Calculated properties

Compound; Space group; Case; Functional; Result
AsP₅; Cm, no. 8; absolute temperature 300 K; r²SCAN+rVV10; "lattice thermal conductivity 21 W/mK; lattice thermal conductivity κl in the absence of isotopic disorder 21 W/mK; lattice thermal conductivity at a grain size of 100 nm 11 W/mK; phonon thermal diffusivity 12 mm²/s; CV 1.71 MJ/(m³ K); specific-heat-weighted anharmonic phonon linewidth in percent of frequency 0.44"
RhPdAgO₄; Imma, no. 74; absolute temperature 600 K; DFT-r2SCAN; "lattice thermal conductivity 3.4 W/mK; lattice thermal conductivity κl in the absence of isotopic disorder 3.4 W/mK; lattice thermal conductivity at a grain size of 100 nm 2.9 W/mK; phonon thermal diffusivity 1.1 mm²/s; CV 3.13 MJ/(m³ K); specific-heat-weighted anharmonic phonon linewidth in percent of frequency 3.1"
NbFeO₃F; P2₁/m, no. 11; absolute temperature 300 K; r²SCAN+U; "lattice thermal conductivity 2.9 W/mK; lattice thermal conductivity κl in the absence of isotopic disorder 2.9 W/mK; lattice thermal conductivity at a grain size of 100 nm 2.4 W/mK; phonon thermal diffusivity 1.1 mm²/s; CV 2.61 MJ/(m³ K); specific-heat-weighted anharmonic phonon linewidth in percent of frequency 5.8"
FeAuF6; R-3; at 300 K; r²SCAN+U; "lattice thermal conductivity 6.2 W/mK; lattice thermal conductivity κl in the absence of isotopic disorder 6.2 W/mK; lattice thermal conductivity at a grain size of 100 nm 4.5 W/mK; phonon thermal diffusivity 2.4 mm²/s; CV 2.63 MJ/(m³ K); specific-heat-weighted anharmonic phonon linewidth in percent of frequency 3.0"
ThSm₂S₅; Pnma, no. 62; absolute temperature 300 K; DFT-r2SCAN; "a-axis lattice thermal conductivity 1.7 W/mK; lattice thermal conductivity along the b axis 2.2 W/mK; c-axis phonon thermal conductivity kph 2.0 W/mK"
IrAlYO₆; P-31c, no. 163; absolute temperature 300 K; DFT-r2SCAN; "a-axis lattice thermal conductivity 9.5 W/mK; lattice thermal conductivity along the b axis 9.5 W/mK; c-axis phonon thermal conductivity kph 7.3 W/mK"
SnTi₃O₈; P2, no. 3; absolute temperature 300 K; DFT-r2SCAN; "lattice thermal conductivity 7.8 W/mK; lattice thermal conductivity κl in the absence of isotopic disorder 7.8 W/mK; lattice thermal conductivity at a grain size of 100 nm 5.3 W/mK; phonon thermal diffusivity 2.7 mm²/s; CV 2.87 MJ/(m³ K); specific-heat-weighted anharmonic phonon linewidth in percent of frequency 2.2"
NdPdBi; F-43m; at 300 K; r²SCAN+rVV10; "lattice thermal conductivity 5.2 W/mK; lattice thermal conductivity κl in the absence of isotopic disorder 5.3 W/mK; lattice thermal conductivity at a grain size of 100 nm 3.5 W/mK; phonon thermal diffusivity 3.4 mm²/s; CV 1.55 MJ/(m³ K); specific-heat-weighted anharmonic phonon linewidth in percent of frequency 0.88"